Calculated properties

monoclinic GaAl2Te3 (space group C2/m, No. 12) | r²SCAN | theoretical energy band gap 1.82 eV
tetragonal AgMg2AlS4 (space group I-42m, No. 121), (101) slab | r²SCAN (remark: may be polar) | surface energy per unit area 0.89 J m-2